Computed values

| Crystal | Space group | System | Method | Result |
|---|---|---|---|---|
| (100)-oriented tetragonal Pb₂Pd surface | I4/mcm | 6.9-Å-thick slab | r²SCAN | average DOS within approximately ±0.2 eV of the Fermi level 0.349 states/eV per atom |
| Ni₄Co₂Zr | - | thin (101)-oriented layer, thickness ≈ 11 Å, indices referred to the ordered cell | r²SCAN | average DOS within approximately ±0.2 eV of the Fermi level 0.881 states/eV per atom; spin polarization near E_F -51.32 %; largest on-site spin moment 1.993 μB |